## ordered Cd0.5Zn0.5O (P3m1, no. 156), cell parameters taken from MgZnO2
B3LYP+D4 results
theoretical band gap: 1.9 eV

## ordered Sn0.5Si0.5O2 (F-43m, no. 216)
rSCAN results
theoretical band gap: 3.4 eV